| crystal | space group | system | experimental value | theory | remark | average electron effective mass [mₑ] |
|---|---|---|---|---|---|---|
| InGa2AlSb4 | I-4 | - | - | TASK | - | 0.06 |
| In3AlP2Sb2 | Cm | - | - | PBEsol | - | 0.05 |
| COSe | No. 160 | 2 GPa | - | TASK | doubtful | 1.67 |
| chalcopyrite magnesium silicon phosphide | No. 122 | -1.5% uniaxial deformation along [110] | - | HSE06 | - | 0.33 |
| C5H4Br2OS2 | No. 15 | 2 GPa | - | vdW-DF-cx | - | 1.28 |
| AsBiMg2O6 | No. 146 | at the lattice parameters of Mg2ScBiO6 | - | LDA | - | 0.75 |
| Al3O14Si2TaZn3 | No. 150 | - | - | PBEsol | - | 0.42 |
| C5H8N4O4 | Cc | at 6 GPa | - | rVV10 | doubtful: two programs disagree under rVV10 | 3.46 |
| Rb3PoF | Pm-3m | - | - | LDA | - | 0.18 |
| BeTe2Zn | No. 33 | - | - | AM05 | doubtful | 0.37 |
| Al5B2GaN8 | No. 156 | - | - | r2SCAN | - | 0.42 |
| C16H6Cl2N4 | No. 14 | 2 GPa | - | mBEEF | - | 2.09 |
| SrNiCl6 | R-3 | - | - | r2SCAN | - | 2.13 |
| Al2Mg3Se6 | No. 146 | - | - | PBEsol | - | 0.22 |
| KYS2 | P63/mmc | - | - | r2SCAN | - | 0.60 |
| Rb2Cu2STe | Amm2 | - | - | PBEsol | - | 0.33 |
| Ba2OHI | P-1 | P-1 order with 57% unlike pairs | - | r2SCAN | - | 1.31 |
| FeLiS2 | No. 122 | - | - | AK13 | - | 2.04 |
| CdMgTe2 | No. 160 | - | - | PBEsol | - | 0.11 |
| layered perovskite strontium pyroniobate | No. 36 | under uniaxial strain of -2.4% in the [001] direction, other dimensions fixed | - | r2SCAN | - | 0.97 |
| nitronium nitrate (dinitrogen pentoxide) | - | - | - | PBEsol+D3(BJ) | - | 7.28 |
| CsPZn | No. 187 | - | - | BEEF-vdW | - | 0.12 |
| BaBi2Li4 | No. 166 | - | - | LDA | - | 0.33 |
| CsMgIrCl6 | P312 | - | - | PBEsol | doubtful | 4.07 |
| ramsdellite titanium dioxide | No. 62 | under uniaxial strain of +3% in the [010] direction, other dimensions fixed | unstrained TiO2 (anatase, I41/amd): electron mass = 1 m_e (approximate) | HSE06 | - | 2.46 |
| C6H12Te2 | No. 2 | - | - | HSE06+D3(BJ) | - | 2.73 |
| Ba2GeSe4 | No. 11 | +2% equibiaxial strain in (100) | - | r2SCAN | - | 0.42 |
| BaBiLi | No. 194 | - | - | LDA | doubtful | 0.07 |
| BrI5Rh2 | No. 8 | - | - | optPBE-vdW | - | 0.94 |
| F4Nb3O8V | No. 25 | - | - | PBEsol | - | 1.02 |
| CF5NS2 | No. 2 | - | - | r²SCAN+D3(BJ) | - | 3.38 |
| LiNbO3-type magnesium titanate | No. 161 | +2% equibiaxial strain in (0001) | - | AM05 | doubtful | 1.92 |